| Formula | Case | Method | Remark | Result |
|---|---|---|---|---|
| nitrogen substituting for oxygen near the interface of amorphous Al₂O₃ on amorphous InGaZnO₄ | distance to interface 2 = 6.6 Å, in a-InGaZnO₄, nearest neighbors 2 × Ga, 1 × In, 1 × Zn | HSE | one site in one model; includes a wider rearrangement of the stack; not converged with the cell's size; an unsure charge correction; this method missed its lab check | effective electron correlation energy, U_eff, of the defect in charge state +4 0.39 eV |
| oxygen vacancy with incorporated sulfur near the interface between amorphous Al₂O₃ and the amorphous In₃GaZn₂O₈ beneath it | depth in a-Al₂O₃ = 0.4 Å, relative to interface 1 | HSE | one site in one model; the passivant doesn't stay bonded at the defect; its depth differs with its charge | net spin moment of the cell at charge +6 0.00 Bohr magnetons; S–O bond length, the shortest bond of the S atom, in charge state +6 1.479 angstrom; net atomic charge on the S atom from IAO population analysis, charge state +6 1.72 e |
| bare (110)-oriented GaSb substrate | etch step CH3F(g) → CH3 (on 1 Sb) + F (on 1 Ga) (CH3F breaking its C-F bond), 1.58 nm² slab model | RPBE//r²SCAN+rVV10 | not checked against measurements | E(TS) − E(adsorbed reactants) 0.81 eV; ΔE‡ measured from the separated reactants 0.88 eV; reverse barrier height 1.71 eV; overall activation energy (maximum energy increase from any state to any subsequent state) 0.88 eV |
| single-layer In₂Se₃ (α-In₂Se₃ prototype) | in a form with sixfold metals and the middle anion off-centre, on the polar form's lattice | r²SCAN+rVV10 | not checked against measurements | energy measured from that of the polar configuration 11.65 meV per 5-atom cell |